First-principles data

| crystal | space group | method | net magnetic moment μ [μ_B/atom] |
|---|---|---|---|
| LaNi2Si2 | P4/nmm | DFT-r2SCAN | 0.0 |
| Ag2NiGeO4 | P2/m | r2SCAN+U | 0.0 |